BaIrAl9 intermetallic (P6_3/mmc); DFT (r2SCAN); electric field gradient V_zz at Ir: -4.61 ×10²¹ V/m²; electric field gradient asymmetry η at the iridium nucleus: 0.00
vertical PbI2/In2Se3-up heterostructure of monolayers; r2SCAN+rVV10 with HSE06 band edges; E_c(PbI2) - E_c(In2Se3-up): 1.027 eV
silver zinc fluoride Ag2Zn3F8 (C2/m), Zn-on-Ag antisite defect; r2SCAN with HSE06 band edges; (0/+) CTL above the VBM: 3.48 eV; (0/+) CTL below the CBM: 0.12 eV
amorphous SiO2 with a Ta3Al overlayer; DFT (r2SCAN) (remark: a learned potential made the glass); work per unit area to separate the interface without relaxation: 1.631 J m-2
thallium copper niobium selenide Tl3CuNb2Se12 (P2_1/c), geometry optimized at the r²SCAN+rVV10 level; G0W0 and the Wannier-Mott model, for the lowest exciton, which may be dark or indirect (remark: with the binding by the Wannier–Mott model); calculated E_g,opt: 1.63 eV
Ba2ScSbO6 (Fm-3m), missing Sb atom; hybrid DFT (HSE06); (2+/3+) CTL above the VBM: 0.88 eV; (2+/3+) CTL below the CBM: 4.46 eV
mercury gold selenide HgAu2Se2 (C2/m); r2SCAN+rVV10; electric field gradient V_zz at Hg: -56.3 ×10²¹ V/m²; electric field gradient asymmetry η at the mercury nucleus: 0.25; modulus of the mercury nuclear quadrupole coupling e²Qq/h: 527 MHz; position of the highest-frequency peak in the mercury NQR spectrum: 266 MHz; electric field gradient V_zz at Au: -48.6 ×10²¹ V/m²; electric field gradient asymmetry η at the gold nucleus: 0.11
Pm-3m CsPbCl3(100) on P4/nmm SnO(001); r2SCAN+rVV10 with HSE06 band edges (remark: this method missed its lab check); E_v(CsPbCl3) - E_v(SnO): -0.16 eV; E_c(CsPbCl3) - E_c(SnO): 0.94 eV
VCrFeGa intermetallic (F-43m); DFT (r2SCAN); average Bader volume of V: 11.4 Å3; average Bader volume of Cr: 12.5 Å3; average Bader volume of Fe: 13.6 Å3; average Bader volume of Ga: 14.9 Å3
Hf2Au intermetallic (I4/mmm); DFT (r2SCAN); electric field gradient V_zz at Hf: 3.01 ×10²¹ V/m²; modulus of the hafnium nuclear quadrupole coupling e²Qq/h: 245 MHz; position of the highest-frequency peak in the hafnium NQR spectrum: 52.5 MHz; electric field gradient V_zz at Au: -24.2 ×10²¹ V/m²; electric field gradient asymmetry η at the gold nucleus: 0.00
columbite-type SnO2, S replacing O, growth conditions giving the lowest defect formation energy; r2SCAN with HSE06 band edges (remark: further charges may be stable); formation energy E_f of the defect with charge +1 for a Fermi level at the top of the valence band: 0.40 eV
CaScAlSiO6 (C2), conduction-band electrons; HSE06 with spin–orbit coupling; thermopower at 300 K for a doping level of 1e+18 cm⁻³: -716 μV K⁻¹; thermopower at 300 K for a doping level of 1e+19 cm⁻³: -518 μV K⁻¹; thermopower at 300 K for a doping level of 1e+20 cm⁻³: -320 μV K⁻¹; thermopower at 300 K for a doping level of 1e+21 cm⁻³: -131 μV K⁻¹
chromium nickel arsenide Cr3NiAs4 (P2/m); r2SCAN with spin–orbit coupling; magnetic anisotropy constant K: 0.078 MJ/m³; magneto-crystalline anisotropy energy E_MCA: 0.016 meV per magnetic atom
amorphous As0.09Sb0.18S0.73; hybrid DFT (HSE06) (remark: a learned potential made the glass; the network and its density may be an artifact of the potential); calculated band gap excluding tail states: 2.537 eV
Sc4Co (I41/amd); DFT (r2SCAN); electron population outside the atomic regions per formula unit: 0.34
barium niobium oxide Ba2NbO4 (P2_1/c); DFT (r2SCAN); ΔH_f: -2.9 eV per atom